- Al2 Mg2 Se3 Te2 (P-3m1): r2SCAN+SOC undoped Seebeck coefficient (a, 900 K) -852 μV/K, undoped Seebeck coefficient (c, 900 K) -1074 μV/K
- LiBaAs (P-6m2): HSE06+SOC undoped Seebeck coefficient (600 K) -208 μV/K